Simulation summary

Crystal, Symmetry, Case, Functional, Result
monoclinic In2AlPAs2, Cm, -, MACE-MPA-0 (machine-learned potential), volume 26.3 Å³/atom
HfZr3O8, Amm2, "neutral O vacancy (site 5 of 6), 24-atom cell, from the pure elements", PBEsol, formation energy 6.21 eV
orthorhombic Ag3Sn, -, "neutral tin antisite on the silver site (site 1 of 2), calculated in a cell of 32 atoms", PBE, mean outward shift of the defect site's first shell of neighbours 0.065 Å; largest shift of a host atom 0.102 Å
trigonal tantalum disilicide, P3212, "neutral vacancy on the tantalum sublattice, supercell of 27 atoms, under silicon-rich conditions", PET-OMat-S (machine-learned potential), formation energy 2.28 eV